First-principles data

## low-density amorphous InGaZnO4 (4.75 g/cm³), Ga atom (bonded to 4 O; 3.05 Å from the defect) at an O vacancy holding one H (charge +1; as H on metal; the missing O was bonded to 2 Ga and 1 Zn; nearest metals Zn at 2.0 Å, Ga at 2.5 Å, Ga at 3.3 Å, In at 3.6 Å and In at 3.7 Å)
LAK on r²SCAN geometries results
remark: such values missed their lab check; a learned potential made the glass; includes a lasting rearrangement of the glass
⁷¹Ga quadrupolar coupling constant C_Q: -9.6 MHz